First-principles data

According to DFT-r2SCAN, MgPdCuAu (Pmmm, orthorhombic) has a field gradient Vzz (Au) of 16.4 ×10²¹ V/m², a field gradient's asymmetry (Au) of 0.76, a quadrupole coupling size (Au) of 217 MHz and a highest NQR line (Au) of 118 MHz.